crystal, space group, system, functional, remark, result
splitting of Si(CH₃)(OH)₂–OSiH₃ (a cluster mimicking low-k organosilica) at the Si–O bond by F⁻ in water, -, "4 further explicit waters, etchant at 1 mol/L, associative path", ωB97M-V/SMD//B3LYP-D4, this method missed its lab check, "ΔG of the reactant complex vs. separated reactants (25 °C) 14.1 kJ mol⁻¹; Gibbs free energy of the first transition state (Si-F bond formation) relative to the separated reactants at 25 °C 40.0 kJ mol⁻¹; Gibbs energy of the addition intermediate at 25 °C measured from the isolated reactants 39.1 kJ mol⁻¹; Gibbs energy at 25 °C of the second transition state, where the silicon–oxygen bond breaks, referenced to infinitely separated reactants 61.0 kJ mol⁻¹; ΔG of the product complex vs. separated reactants (25 °C) 30.4 kJ mol⁻¹"
reaction Si(CH3)(N(CH3)2)* → SiN(CH3)2* + CH3* on W(110), -, -, rev-vdW-DF2, this method missed its lab check, forward activation barrier from the adsorbed reactant 1.00 eV
surface step AlH(CH₃)₂(ads) → AlH(CH₃)(ads) + CH₃(ads) on Al/Ni-terminated NiAl(110) with a preadsorbed Cp coverage of 2.4 nm⁻², -, 1.64 nm² cell, r2SCAN+rVV10//rev-vdW-DF2, "the same calculation in rev-vdW-DF2 missed its lab check on clean surfaces' barriers; the layer rearranges into a higher form than its reference, and a lower one may exist; the search may have missed a lower arrangement of the layer", forward activation barrier from the adsorbed reactant 0.64 eV
InAs (F-43m) with Sn on 3.12% of the As sites (5.6×10²⁰ cm⁻³), -, "periodic array of neutral dopants, at the undoped r2SCAN+rVV10 lattice, no spin-orbit coupling", LAK on r2SCAN geometries, not checked against measurements, "ΔE_VBM (doped minus undoped, host cores aligned) 0.220 eV; VBM spectral weight 76 %; percentage contribution of tin to the valence band maximum (VBM) 14 %; host-core-aligned shift of the conduction band minimum (CBM) with doping 0.091 eV; conduction-band-edge spectral weight after doping 96 %; Sn-projected weight of the conduction-band edge 1.1 %"
an extra Ga atom in amorphous Al3O3N, -, "charge +1, mean over cells", HSE06 on r2SCAN geometries, not checked against measurements; a learned potential made the glass; a lower path may be missing, diffusion barrier for 10 Å of travel starting at the global-minimum site 2.88 eV
CoSi₂ (cobalt disilicide), "Fm3̄m, #225", "cleavage through a sheet of Zr on Co sites in the (111) plane, fluorite-type structure, 2.05 Zr per nm² or 1 per 4 primitive cells of the plane, neutral cell, cut between atomic planes 1.53 Å apart, with Si outermost on both sides", r2SCAN meta-GGA, -, cleavage stress σ at an opening of 0.25 Å (unrelaxed) 24.3 GPa; cleavage stress σ at an opening of 0.45 Å (unrelaxed) 28.2 GPa; cleavage stress σ at an opening of 0.65 Å (unrelaxed) 25.6 GPa; cleavage stress σ at an opening of 0.9 Å (unrelaxed) 19.4 GPa; cleavage stress σ at an opening of 1.4 Å (unrelaxed) 7.90 GPa; cleavage stress σ at an opening of 2.2 Å (unrelaxed) 2.15 GPa
clean Co(0001) surface, -, "surface Co atom (bonded to 9 Co, and to Cl of the adsorbate; 0.1 Å above the adsorbate-free surface's top heavy atom; one of 4 alike) beside intact adsorbed HfCp2Cl2, coverage 1.19 per nm²", PBEsol ΔSCF on r2SCAN+rVV10 geometries, "its lab check passed, but had no case like this; about the mean of a spin-split line", Co 2p3/2 relative binding energy (substrate line set to zero) -0.23 eV
Cu, Fm-3m, "randomly placed Ag atoms on Cu sites, 25.0 per 100 lattice sites, atoms at rest, averaged over directions", PBEsol + Kubo-Greenwood, -, residual (zero-temperature) resistivity 1.4 micro-ohm cm; residual electrical resistivity normalized by defect concentration 0.056 μΩ cm per % of sites